Relaxed structures from a DFT study of a Ge vacancy near the interface of HfO2/SiO2 on Si0.75Ge0.25(001) strained to Si

They can include metastable forms and reference structures, such as a clean host or a free molecule. Learned potentials proposed many of the starting structures, and made any amorphous part.

A periodic cell (Ge21H4Hf33O130Si100, charge -1, net moment 1 μB), relaxed in r2SCAN:
288
Lattice="10.8885 0 0 0 10.8885 0 1.0626 -0.3853 38.1647" pbc="T T T"
O 2.796 2.565 0.099
Si 1.433 1.654 0.211
O 8.236 8.149 0.155
O 2.896 8.486 0.223
H 3.554 10.793 0.173
Si 3.982 3.698 0.285
Si 9.449 9.238 0.264
Si 2.019 7.122 0.394
Si 7.034 7.093 0.431
Si 7.462 1.771 0.508
Si 9.069 3.573 0.498
Si 3.433 9.758 1.236
Si 3.067 5.442 1.634
Si 0.185 8.051 1.558
Si 8.499 0.023 1.665
Si 5.608 2.602 1.679
Ge 8.164 5.397 1.73
Ge 5.433 8.356 1.732
Ge 10.916 2.755 1.781
Si 4.258 1.003 2.829
Si 1.656 9.42 2.869
Ge 1.613 4.111 3.011
Si 9.771 6.681 2.971
Si 6.889 3.975 3.131
Si 4.372 6.717 3.125
Ge 7.066 9.557 3.054
Si 9.796 1.236 3.178
Ge 3.013 2.541 4.267
Si 5.656 -0.003 4.428
Si 8.364 2.636 4.437
Si 0.214 5.4 4.425
Si 2.92 8.079 4.385
Ge 8.446 8.075 4.385
Si 0.378 10.776 4.383
Si 5.673 5.374 4.527
Si 4.269 3.976 5.745
Si 9.839 9.456 5.73
Si 1.634 1.294 5.785
Si 7.022 1.293 5.792
Si 9.754 4.012 5.787
Si 1.576 6.749 5.763
Si 7.062 6.746 5.835
Si 4.318 9.455 5.764
Ge 2.934 5.369 7.14
Ge 8.436 10.811 7.121
Si 2.999 -0.041 7.155
Si 0.245 2.647 7.151
Ge 5.641 2.647 7.151
Si 8.438 5.398 7.179
Ge 0.219 8.074 7.171
Si 5.679 8.111 7.173
Si 9.783 1.292 8.532
Si 1.572 4.021 8.549
Ge 7.023 4.05 8.547
Si 4.338 6.725 8.536
Ge 1.607 9.493 8.543
Si 7.057 9.461 8.543
Si 4.322 1.292 8.583
Si 9.752 6.732 8.599
Si 11.079 -0.073 9.919
Si 5.733 -0.045 9.921
Ge 8.39 2.626 9.944
Si 2.978 2.714 9.905
Si 11.128 5.377 9.946
Si 8.391 8.115 9.946
Si 5.659 5.397 9.951
Ge 2.995 8.095 9.95
Si 1.587 1.322 11.146
Si 9.73 4.044 11.281
Si 1.591 6.737 11.328
Si 7.011 6.763 11.29
Si 4.408 9.491 11.278
Si 7.032 1.274 11.395
Si 4.337 4.041 11.361
Si 9.727 9.476 11.357
Ge 2.999 0.035 12.516
Ge 11.084 2.594 12.548
Ge 8.363 5.41 12.693
Si 3.006 5.467 12.707
Ge 5.708 8.127 12.748
Si 11.128 8.114 12.686
Si 8.368 -0.087 12.801
Si 5.692 2.663 12.766
Ge 1.586 4.011 13.889
Si 1.673 9.533 13.887
Si 4.318 1.27 14.089
Si 9.791 1.262 14.074
Si 9.768 6.787 14.082
Si 7.009 4.044 14.165
Si 4.259 6.855 14.189
Ge 7.058 9.462 14.348
Si 2.666 2.446 15.236
Si 10.943 5.152 15.237
Si 0.572 0.123 15.303
Si 8.735 2.917 15.328
Si 5.864 5.708 15.446
Si 3.283 8.714 15.37
Si 5.083 10.356 15.412
Si 8.274 7.778 15.623
O 1.599 1.317 15.76
O 9.844 4.044 15.82
O 7.093 6.687 15.908
H 0.821 5.762 16.346
O 3.082 3.258 16.586
O 8.193 2.157 16.677
O 11.209 10.199 16.717
H 5.327 -0.109 16.823
O 5.123 5.373 16.868
O 2.504 8.611 16.854
O 8.919 8.041 17.124
Si 1.296 9.324 17.692
Si 2.61 3.345 18.126
O 6.503 3.543 18.063
Si 7.878 2.695 18.165
O 10.042 5.878 18.172
O 1.088 3.945 18.254
Si 5.326 4.631 18.276
Si 9.802 7.47 18.363
O 11.239 8.211 18.397
O 9.246 3.434 18.675
O 2.693 1.87 18.759
O 3.844 4.184 18.8
Si 10.52 4.461 18.816
O 1.961 10.233 18.862
O 7.453 1.486 19.128
O 5.944 5.568 19.45
Si 2.061 0.731 19.694
O 9.017 7.725 19.794
O 0.559 1.261 20.051
O 6.658 10.071 20.154
Si 7.525 0.546 20.422
O 10.736 4.72 20.391
O 9.118 0.255 20.625
Si 6.378 5.191 20.965
O 2.913 0.562 21.054
Si 10.386 1.035 21.223
O 7.824 4.539 21.247
Si 9.197 7.993 21.385
Hf 5.987 8.803 21.482
O 5.274 4.164 21.604
O 6.371 6.665 21.667
O 7.061 1.222 21.807
O 3.242 5.767 21.831
O 10.358 8.964 21.756
Hf 9.713 4.47 21.99
O 4.13 8.242 22.036
O 10.026 2.422 22.064
O 9.322 6.585 22.244
O 7.852 8.57 22.21
O 2.84 3.15 22.33
O 1.535 7.702 22.323
Si 3.878 4.373 22.357
O 11.045 0.292 22.507
Si 3.002 7.196 22.535
O 5.385 10.286 22.742
Hf 3.132 1.045 22.958
O 11.28 4.826 23.311
Hf 0.682 9.246 23.294
Hf 7.574 6.648 23.49
O 2.574 9.961 23.461
Hf 6.565 0.867 23.696
O 4.892 1.974 23.739
O 1.578 1.83 23.905
O 3.828 4.609 24.016
O 6.456 5.026 23.98
Hf 10.423 1.556 24.125
O 8.848 4.881 24.116
O 8.396 1.999 24.165
O 3.339 7.221 24.21
O 5.869 7.636 24.188
Hf 1.831 3.845 24.343
Hf 4.428 9.21 24.292
O 11.45 7.847 24.83
Hf 10.417 6.053 24.896
O 8.716 7.475 24.942
O 10.616 10.617 24.897
Hf 5.024 5.944 25.145
O 6.202 10.171 25.059
O 3.699 0.363 25.212
Hf 7.489 3.626 25.172
O 10.984 3.091 25.422
O 1.367 5.5 25.631
O 6.567 1.696 25.704
Hf 4.527 2.225 25.877
O 2.703 3.033 26.069
O 5.574 4.035 26.089
Hf 2.143 7.337 26.182
O 3.699 8.797 26.192
O 6.68 6.307 26.477
O 3.748 6.046 26.674
O 8.582 9.798 26.683
O 9.776 6.029 26.767
Hf 6.8 -0.209 26.923
Hf 8.285 7.615 26.94
O 1.433 0.8 27
O 1.266 9.146 27.03
Hf 10.503 10.445 26.955
O 7.981 3.792 27.061
Hf 2.998 10.502 27.06
O 9.901 1.478 27.196
Hf 0.924 2.742 27.332
O 4.673 0.922 27.505
O 6.469 8.851 27.711
Hf 6.495 4.952 28.048
O 1.936 6.937 28.239
O 9.959 7.981 28.177
O 7.248 1.175 28.349
O 10.373 3.951 28.353
Hf 8.861 2.533 28.539
O 2.223 3.827 28.486
O 4.889 3.716 28.61
Hf 3.368 5.499 28.67
O 8.007 6.213 28.695
Hf 9.939 5.89 28.918
O 5.212 6.426 29.009
O 2.746 9.771 29.026
O 10.599 10.366 29.032
Hf 0.815 8.544 29.148
Hf 5.582 1.929 29.368
O 0.898 1.907 29.485
Hf 5.746 8.366 29.542
O 7.281 3.51 29.559
O 5.4 10.54 29.814
O 3.708 1.565 30.039
O 11.052 6.971 30.275
O 9.264 1.929 30.431
Hf 2.32 3.008 30.375
O 7.368 8.233 30.506
O 2.885 5.138 30.552
Hf 10.875 0.528 30.738
Hf 3.596 10.422 30.669
O 9.511 4.733 30.864
O 4.375 8.522 31.023
O 0.88 9.4 31.051
O 5.815 2.569 31.396
Hf 7.9 3.294 31.563
O 1.92 0.914 31.72
O 1.002 3.728 31.813
Si 10.532 4.565 32.1
Si 7.686 8.44 32.079
O 7.033 4.979 32.219
O 3.455 3.414 32.253
Hf 11.139 7.919 32.33
O 9.856 0.126 32.421
O 2.361 7.251 32.406
O 9.145 7.88 32.357
O 7.436 9.991 32.428
Hf 2.478 5.227 32.648
Si 4.8 2.645 32.68
O 7.773 1.731 32.756
O 11.202 5.855 32.793
O 3.158 9.886 32.822
O 6.463 7.639 32.885
O 4.233 1.145 33.002
Si 8.379 0.276 33.062
Si 2.708 0.527 33.12
O 4.685 5.995 33.077
Hf 4.025 8.005 33.096
O 9.643 3.675 33.171
Si 6.332 5.988 33.236
O 5.415 3.343 34.016
O 11.166 8.739 34.123
O 1.851 0.862 34.404
O 2.475 5.279 34.602
O 8.235 0.072 34.676
O 7.123 5.903 34.652
Si 9.886 3.494 34.841
O 3.39 7.724 34.943
O 11.45 3.016 35.057
O 8.738 2.51 35.365
O 3.436 2.57 35.425
O 9.527 4.944 35.429
O 9.231 7.492 35.411
Si 1.868 2.08 35.496
Si 5.071 2.776 35.537
O 6.152 1.537 35.612
Si 8.407 6.116 35.644
Si 2.469 6.543 35.621
Si 10.736 8.141 35.563
Si 7.769 1.235 35.703
O 11.816 6.977 35.883
O 5.385 3.686 36.843
O 10.8 9.183 36.825
O 1.637 1.493 36.961
O 3 6.065 37.066
O 7.753 6.067 37.121
O 8.104 0.771 37.195
H 10.636 3.564 37.324

A periodic cell (Ge21H4Hf33O130Si100, charge -1, net moment 1 μB), relaxed in r2SCAN:
288
Lattice="10.8885 0 0 0 10.8885 0 1.0626 -0.3853 38.1647" pbc="T T T"
O 2.826 2.549 0.076
H 1.718 0.283 0.176
Si 1.413 1.734 0.151
O 8.24 8.128 0.177
O 2.899 8.588 0.21
Si 3.979 3.719 0.277
Si 9.443 9.229 0.284
Si 2.049 7.193 0.388
Si 7.466 1.77 0.507
Si 9.087 3.561 0.516
Si 7.037 7.07 0.451
Si 3.463 9.749 1.354
Si 3.066 5.466 1.627
Si 0.198 8.054 1.576
Si 8.485 0.011 1.672
Si 5.607 2.609 1.662
Ge 8.168 5.376 1.745
Ge 0.053 2.716 1.776
Ge 5.435 8.293 1.785
Si 4.247 1.01 2.796
Ge 1.606 4.113 3.002
Si 9.779 6.667 2.98
Si 1.672 9.356 2.954
Si 6.896 3.945 3.145
Ge 7.068 9.533 3.067
Si 9.813 1.2 3.18
Si 4.378 6.662 3.172
Ge 3.005 2.535 4.263
Si 5.629 -0.028 4.406
Si 8.373 2.598 4.439
Si 0.214 5.38 4.438
Si 2.922 8.014 4.441
Ge 8.451 8.056 4.398
Si 0.378 10.738 4.412
Si 5.679 5.321 4.56
Si 1.634 1.278 5.79
Si 7.008 1.258 5.782
Si 4.264 3.937 5.77
Si 9.752 3.985 5.793
Si 1.571 6.7 5.805
Si 7.063 6.721 5.844
Si 4.314 9.431 5.773
Si 9.835 9.429 5.756
Ge 8.423 10.785 7.13
Si 2.997 -0.062 7.162
Si 0.243 2.624 7.16
Ge 5.641 2.608 7.162
Ge 2.934 5.328 7.173
Si 8.438 5.372 7.188
Ge 0.216 8.045 7.192
Si 5.68 8.089 7.182
Si 9.776 1.266 8.536
Si 4.337 6.704 8.547
Si 4.321 1.261 8.598
Si 1.569 3.985 8.572
Ge 7.02 4.023 8.552
Si 9.749 6.703 8.616
Si 7.054 9.434 8.558
Ge 1.605 9.471 8.552
Si 5.731 -0.073 9.936
Si 11.074 -0.096 9.927
Si 2.978 2.681 9.922
Ge 8.388 2.602 9.951
Si 5.658 5.372 9.958
Si 11.127 5.351 9.961
Ge 2.995 8.075 9.961
Si 8.389 8.088 9.959
Si 1.584 1.293 11.159
Si 9.726 4.019 11.292
Si 1.59 6.716 11.337
Si 7.008 6.737 11.301
Si 4.405 9.467 11.292
Si 7.03 1.252 11.404
Si 4.336 4.018 11.37
Si 9.726 9.453 11.366
Ge 2.996 0.01 12.53
Ge 11.082 2.569 12.557
Si 3.005 5.446 12.714
Ge 8.361 5.387 12.703
Si 11.128 8.094 12.696
Si 8.367 -0.109 12.81
Si 5.691 2.642 12.776
Ge 5.706 8.103 12.758
Ge 1.584 3.991 13.894
Si 1.67 9.511 13.902
Si 4.317 1.249 14.099
Si 9.789 1.241 14.085
Si 9.766 6.767 14.089
Si 7.006 4.024 14.175
Si 4.255 6.836 14.198
Ge 7.054 9.442 14.354
Si 2.665 2.429 15.243
Si 10.944 5.134 15.243
Si 0.571 0.107 15.314
Si 8.735 2.899 15.335
Si 3.282 8.695 15.384
Si 5.082 10.336 15.423
Si 5.862 5.692 15.453
Si 8.272 7.76 15.628
O 1.599 1.301 15.769
O 9.845 4.026 15.828
O 7.093 6.668 15.917
H 0.823 5.744 16.351
O 3.079 3.248 16.59
O 8.194 2.144 16.687
O 11.208 10.186 16.73
H 5.329 -0.132 16.834
O 5.113 5.366 16.873
O 2.506 8.599 16.871
O 8.918 8.031 17.127
Si 1.296 9.312 17.705
Si 2.61 3.334 18.13
O 6.509 3.548 18.063
Si 7.877 2.692 18.171
O 10.038 5.868 18.174
O 1.088 3.937 18.262
Si 5.324 4.626 18.28
Si 9.8 7.46 18.367
O 11.238 8.197 18.407
O 9.248 3.424 18.685
O 2.692 1.857 18.759
O 3.845 4.17 18.806
Si 10.52 4.454 18.821
O 1.956 10.222 18.877
O 7.44 1.489 19.135
O 5.937 5.568 19.453
Si 2.058 0.726 19.7
O 9.014 7.72 19.797
O 11.445 1.262 20.055
O 6.654 10.073 20.159
Si 7.52 0.548 20.427
O 10.736 4.722 20.394
O 9.115 0.26 20.625
Si 6.374 5.197 20.968
O 2.909 0.565 21.061
Si 10.382 1.04 21.224
O 7.821 4.547 21.251
Si 9.196 7.997 21.385
Hf 5.983 8.808 21.489
O 5.272 4.17 21.609
O 6.366 6.672 21.668
O 7.06 1.226 21.812
O 3.239 5.774 21.835
O 10.356 8.971 21.752
Hf 9.71 4.477 21.991
O 4.123 8.251 22.035
O 10.022 2.428 22.064
O 9.323 6.592 22.249
O 7.851 8.574 22.211
O 2.835 3.159 22.334
O 1.529 7.708 22.327
Si 3.875 4.38 22.361
O 11.038 0.299 22.511
Si 2.997 7.204 22.536
O 5.381 10.295 22.746
Hf 3.128 1.054 22.962
O 11.276 4.836 23.312
Hf 0.677 9.255 23.294
Hf 7.572 6.658 23.489
O 2.569 9.969 23.465
Hf 6.561 0.876 23.699
O 4.889 1.986 23.739
O 1.573 1.84 23.907
O 3.824 4.618 24.02
O 6.451 5.038 23.981
Hf 10.418 1.566 24.127
O 8.844 4.892 24.119
O 8.392 2.01 24.167
O 3.335 7.231 24.212
O 5.864 7.648 24.184
Hf 1.825 3.855 24.344
Hf 4.423 9.22 24.294
O 11.445 7.86 24.832
Hf 10.413 6.065 24.895
O 8.712 7.489 24.94
O 10.611 10.628 24.9
Hf 5.019 5.957 25.144
O 6.195 10.183 25.064
O 3.693 0.378 25.21
Hf 7.485 3.638 25.171
O 10.98 3.104 25.423
O 1.363 5.513 25.632
O 6.563 1.709 25.706
Hf 4.522 2.241 25.875
O 2.698 3.046 26.072
O 5.571 4.05 26.09
Hf 2.138 7.351 26.184
O 3.694 8.81 26.194
O 6.674 6.325 26.474
O 3.744 6.061 26.675
O 8.576 9.816 26.684
O 9.774 6.048 26.766
Hf 6.794 -0.191 26.927
Hf 8.281 7.633 26.937
O 1.427 0.816 27
O 1.262 9.162 27.031
Hf 10.497 10.46 26.957
O 7.978 3.811 27.059
Hf 2.992 10.518 27.058
O 9.896 1.494 27.198
Hf 0.921 2.758 27.333
O 4.667 0.94 27.504
O 6.465 8.866 27.71
Hf 6.491 4.972 28.044
O 1.931 6.953 28.241
O 9.957 8.002 28.175
O 7.243 1.196 28.35
O 10.369 3.971 28.351
Hf 8.858 2.554 28.537
O 2.218 3.847 28.488
O 4.884 3.737 28.608
Hf 3.365 5.517 28.672
O 8.003 6.233 28.69
Hf 9.936 5.911 28.916
O 5.209 6.444 29.01
O 2.74 9.792 29.025
O 10.593 10.385 29.034
Hf 0.811 8.564 29.151
Hf 5.578 1.952 29.365
O 0.895 1.926 29.482
Hf 5.744 8.382 29.54
O 7.277 3.533 29.555
O 5.398 10.558 29.809
O 3.706 1.587 30.038
O 11.046 6.993 30.278
O 9.261 1.954 30.43
Hf 2.315 3.028 30.376
O 7.366 8.247 30.506
O 2.884 5.157 30.556
Hf 10.87 0.55 30.737
Hf 3.594 10.444 30.663
O 9.505 4.761 30.855
O 4.37 8.543 31.019
O 0.873 9.422 31.054
O 5.808 2.599 31.391
Hf 7.894 3.319 31.56
O 1.918 0.939 31.714
O 0.993 3.753 31.809
Si 10.524 4.592 32.091
Si 7.682 8.462 32.077
O 7.032 5.007 32.22
O 3.445 3.434 32.26
Hf 11.134 7.944 32.335
O 9.851 0.15 32.421
O 2.355 7.274 32.403
O 9.14 7.904 32.362
O 7.431 10.015 32.417
Hf 2.47 5.251 32.649
O 7.765 1.753 32.749
Si 4.797 2.67 32.677
O 11.196 5.877 32.794
O 3.155 9.911 32.816
O 6.458 7.664 32.886
O 4.234 1.168 32.998
Si 8.372 0.298 33.056
Si 2.708 0.553 33.112
O 4.681 6.02 33.076
Hf 4.023 8.029 33.087
O 9.625 3.705 33.157
Si 6.328 6.013 33.238
O 5.421 3.368 34.009
O 11.157 8.755 34.135
O 1.848 0.897 34.393
O 2.485 5.31 34.605
O 8.224 0.091 34.668
O 7.111 5.93 34.658
Si 9.877 3.523 34.824
O 3.383 7.765 34.934
O 11.449 3.067 35.012
O 8.746 2.524 35.355
O 3.436 2.605 35.407
O 9.515 4.966 35.423
O 9.223 7.509 35.426
Si 1.862 2.136 35.46
Si 5.073 2.806 35.53
O 6.156 1.568 35.615
Si 2.474 6.579 35.619
Si 10.731 8.152 35.575
Si 7.771 1.255 35.699
Si 8.396 6.134 35.652
O 11.816 6.991 35.887
O 5.375 3.718 36.836
O 10.795 9.184 36.846
O 1.605 1.591 36.932
O 3.032 6.129 37.063
O 7.748 6.069 37.131
O 8.114 0.783 37.186
H 10.629 3.565 37.334

A periodic cell (Ge21H4Hf33O130Si100, charge -1, net moment 1 μB), relaxed in r2SCAN:
288
Lattice="10.8885 0 0 0 10.8885 0 1.0626 -0.3853 38.1647" pbc="T T T"
O 2.855 8.459 0.128
Si 0.718 2.718 0.191
Si 3.763 3.918 0.199
O 8.247 8.155 0.161
Si 9.442 9.266 0.262
Si 9.271 3.61 0.351
Si 7.112 7.027 0.431
Si 1.959 7.107 0.395
H 3.558 10.824 0.387
Si 7.508 1.847 0.487
Si 3.427 9.592 1.212
Si 5.506 2.684 1.552
Si 0.18 8.083 1.576
Si 8.521 0.074 1.653
Ge 8.298 5.344 1.728
Si 3.065 5.539 1.736
Ge 5.485 8.303 1.742
Ge 1.159 1.719 2.206
Si 1.696 9.394 2.924
Si 4.219 1.248 2.98
Ge 1.67 4.024 3.046
Si 9.806 6.694 3.005
Ge 7.084 9.592 3.037
Si 6.893 3.974 3.071
Si 9.896 1.223 3.16
Si 4.417 6.744 3.202
Si 5.645 0.002 4.41
Si 8.414 2.642 4.371
Si 0.243 5.354 4.409
Ge 8.471 8.106 4.398
Ge 3.115 2.722 4.508
Si 5.752 5.376 4.543
Si 2.948 8.069 4.452
Si 0.383 10.736 4.452
Si 1.671 1.303 5.818
Si 7.073 1.29 5.752
Si 9.766 4.008 5.787
Si 1.608 6.695 5.781
Si 9.881 9.419 5.799
Si 4.337 9.472 5.798
Si 4.413 4.062 5.915
Si 7.11 6.766 5.853
Ge 8.467 10.813 7.131
Si 3.026 -0.03 7.194
Ge 5.752 2.631 7.206
Si 0.265 2.65 7.166
Ge 2.983 5.405 7.224
Si 8.476 5.402 7.197
Ge 0.261 8.021 7.207
Si 5.715 8.124 7.192
Si 4.372 1.296 8.606
Si 9.81 1.297 8.552
Si 1.605 4.016 8.572
Ge 7.093 4.053 8.598
Si 9.79 6.711 8.639
Si 4.379 6.764 8.591
Ge 1.639 9.479 8.562
Si 7.093 9.468 8.564
Si 11.108 -0.079 9.931
Si 5.769 -0.045 9.949
Si 3.017 2.712 9.924
Ge 8.445 2.627 9.991
Si 0.278 5.364 9.982
Si 5.698 5.399 9.976
Ge 3.03 8.116 10
Si 8.427 8.114 9.965
Si 1.624 1.315 11.159
Si 9.779 4.039 11.326
Si 7.049 6.764 11.314
Si 4.447 9.503 11.315
Si 7.067 1.276 11.421
Si 4.37 4.044 11.382
Si 1.625 6.737 11.355
Si 9.76 9.475 11.377
Ge 3.032 0.041 12.544
Ge 11.13 2.582 12.576
Ge 8.4 5.41 12.717
Si 3.039 5.466 12.73
Si 11.159 8.113 12.709
Si 8.399 -0.09 12.824
Si 5.723 2.664 12.788
Ge 5.744 8.127 12.771
Ge 1.622 4.008 13.913
Si 1.704 9.534 13.906
Si 4.35 1.274 14.117
Si 9.824 1.258 14.096
Si 9.8 6.787 14.108
Si 7.039 4.046 14.183
Si 4.29 6.858 14.206
Ge 7.087 9.463 14.371
Si 0.601 0.119 15.323
Si 2.694 2.443 15.26
Si 8.764 2.916 15.343
Si 10.976 5.149 15.259
Si 3.311 8.712 15.391
Si 5.112 10.355 15.436
Si 5.889 5.708 15.462
Si 8.297 7.776 15.64
O 1.629 1.311 15.783
O 9.876 4.039 15.839
O 7.118 6.684 15.931
H 0.856 5.756 16.367
O 3.102 3.258 16.608
O 8.213 2.154 16.687
O 11.231 10.189 16.733
H 5.357 -0.113 16.848
O 5.13 5.373 16.874
O 2.527 8.602 16.872
O 8.941 8.049 17.137
Si 1.316 9.313 17.708
Si 2.621 3.344 18.145
O 6.512 3.545 18.061
Si 7.885 2.694 18.172
O 10.052 5.874 18.173
O 1.097 3.941 18.269
Si 5.334 4.63 18.281
Si 9.818 7.466 18.373
O 11.259 8.201 18.413
O 9.252 3.431 18.689
O 2.704 1.867 18.773
O 3.855 4.184 18.816
Si 10.527 4.459 18.825
O 1.979 10.226 18.875
O 7.449 1.486 19.131
O 5.952 5.57 19.45
Si 2.068 0.727 19.703
O 9.024 7.718 19.798
O 0.561 1.254 20.049
O 6.654 10.068 20.152
Si 7.523 0.541 20.422
O 10.739 4.727 20.397
O 9.117 0.253 20.619
Si 6.373 5.192 20.968
O 2.915 0.558 21.064
Si 10.384 1.033 21.218
O 7.817 4.539 21.252
Si 9.194 7.992 21.388
Hf 5.979 8.803 21.482
O 5.266 4.165 21.6
O 6.363 6.667 21.667
O 7.06 1.216 21.808
O 3.232 5.767 21.826
O 10.35 8.969 21.756
Hf 9.707 4.469 21.99
O 4.12 8.242 22.026
O 10.021 2.421 22.057
O 9.32 6.586 22.249
O 7.846 8.568 22.207
O 2.83 3.149 22.327
O 1.525 7.702 22.32
Si 3.868 4.372 22.352
O 11.043 0.293 22.504
Si 2.992 7.197 22.528
O 5.376 10.286 22.741
Hf 3.125 1.046 22.965
O 11.272 4.828 23.308
Hf 0.675 9.248 23.292
Hf 7.566 6.649 23.486
O 2.567 9.959 23.462
Hf 6.557 0.865 23.696
O 4.886 1.977 23.737
O 1.568 1.832 23.904
O 3.817 4.61 24.01
O 6.445 5.028 23.972
Hf 10.413 1.556 24.12
O 8.838 4.882 24.112
O 8.386 2 24.159
O 3.33 7.222 24.204
O 5.859 7.639 24.18
Hf 1.821 3.846 24.339
Hf 4.418 9.21 24.29
O 11.441 7.85 24.827
Hf 10.407 6.057 24.887
O 8.706 7.48 24.934
O 10.602 10.616 24.89
Hf 5.012 5.947 25.135
O 6.19 10.171 25.058
O 3.688 0.367 25.208
Hf 7.478 3.627 25.162
O 10.971 3.093 25.414
O 1.356 5.502 25.627
O 6.558 1.696 25.702
Hf 4.517 2.228 25.874
O 2.692 3.034 26.065
O 5.564 4.038 26.079
Hf 2.133 7.339 26.178
O 3.688 8.799 26.19
O 6.666 6.31 26.462
O 3.739 6.047 26.668
O 8.566 9.801 26.676
O 9.762 6.031 26.755
Hf 6.785 -0.21 26.922
Hf 8.269 7.619 26.93
Hf 10.488 10.444 26.948
O 1.418 0.799 26.987
O 7.969 3.797 27.05
O 1.254 9.147 27.026
Hf 2.982 10.503 27.058
O 9.885 1.478 27.186
Hf 0.908 2.742 27.321
O 4.661 0.92 27.5
O 6.458 8.847 27.707
Hf 6.477 4.954 28.032
O 1.926 6.94 28.235
O 9.946 7.986 28.164
O 7.234 1.175 28.344
O 10.359 3.952 28.334
Hf 8.846 2.538 28.527
O 2.203 3.833 28.476
O 4.868 3.712 28.587
Hf 3.353 5.5 28.665
O 7.988 6.219 28.676
Hf 9.922 5.891 28.9
O 5.2 6.422 29.003
O 2.727 9.775 29.026
O 10.58 10.367 29.023
Hf 11.685 8.545 29.143
Hf 5.563 1.932 29.349
O 0.881 1.902 29.466
O 7.257 3.512 29.542
Hf 5.734 8.36 29.538
O 5.389 10.53 29.804
O 3.691 1.557 30.025
O 11.035 6.968 30.263
O 9.248 1.939 30.419
Hf 2.302 3.002 30.354
O 2.885 5.133 30.549
O 7.357 8.229 30.503
Hf 10.85 0.53 30.729
Hf 3.591 10.417 30.665
O 9.476 4.752 30.812
O 4.359 8.513 31.02
O 11.728 9.395 31.048
O 5.776 2.581 31.37
Hf 7.869 3.293 31.548
O 1.891 0.902 31.705
O 0.969 3.732 31.762
Si 10.499 4.569 32.041
Si 7.662 8.43 32.078
O 7.019 4.978 32.232
O 3.405 3.392 32.251
Hf 11.111 7.913 32.323
O 9.823 0.131 32.41
O 2.331 7.239 32.403
O 9.117 7.865 32.365
O 7.409 9.978 32.434
Hf 2.439 5.214 32.636
O 7.721 1.717 32.718
Si 4.761 2.628 32.652
O 11.171 5.841 32.767
O 3.125 9.865 32.815
O 6.429 7.633 32.873
O 4.202 1.12 32.964
Si 8.345 0.276 33.05
Si 2.674 0.506 33.104
O 9.599 3.658 33.084
O 4.656 5.982 33.072
Hf 3.995 7.989 33.095
Si 6.302 5.986 33.237
O 5.388 3.324 33.981
O 11.148 8.737 34.116
O 1.803 0.825 34.386
O 2.446 5.261 34.595
O 8.203 0.096 34.667
O 7.071 5.934 34.668
Si 9.854 3.514 34.756
O 11.422 3.04 34.929
O 3.368 7.695 34.95
O 8.688 2.555 35.286
O 9.514 4.993 35.278
Si 1.811 2.085 35.424
O 3.4 2.52 35.363
O 9.2 7.524 35.418
Si 5.028 2.78 35.501
O 6.13 1.561 35.635
Si 8.394 6.13 35.612
Si 2.435 6.519 35.622
Si 10.717 8.148 35.559
Si 7.754 1.274 35.686
O 11.785 6.969 35.874
O 5.318 3.743 36.771
O 10.802 9.189 36.822
O 1.474 1.583 36.904
H 10.136 3.748 37.141
O 2.934 6.023 37.08
O 7.817 6.013 37.119
O 8.159 0.839 37.17
O 3.3 2.947 38.076
